Simulation summary

Q: What does optB88-vdW//rev-vdW-DF2 give for the Langmuir–Hinshelwood step acac(ad) + O(ad) → CH₃C(O)CC(CH₃)O(ad) + OH(ad) on Mo(110) (acac: acetylacetonate) (remark: the same calculation in rev-vdW-DF2 missed its lab check)?
A: The ΔE‡ from the separately adsorbed reactants is 1.69 eV.

Task: estimate the r2SCAN+rVV10//rev-vdW-DF2 result for the reaction Ru(Me-amd)2* + H* → Ru(Me-amd)* + HMe-amd* on Ru(10-15) (HMe-amd: N,N'-dimethylacetamidine, Me-amd: N,N'-dimethylacetamidinate) (remark: the same calculation in rev-vdW-DF2 missed its lab check; the barrier may be far too high, as the path may not begin at the reactant's lowest pose).
Answer: ΔE‡ from the separately adsorbed reactants 1.55 eV